First-principles data

- Au grain-boundary self-diffusion along the Σ9(114)[1-10] symmetric tilt boundary of fcc Au: DFT (PBEsol) (remark: the same calculation in r2SCAN missed its lab check) migration barrier of the Au vacancy (along [1-10]) 0.24 eV, migration barrier of the Au vacancy (along [22-1]) 0.51 eV, migration barrier of the Au self-interstitial (along [1-10]) 0.04 eV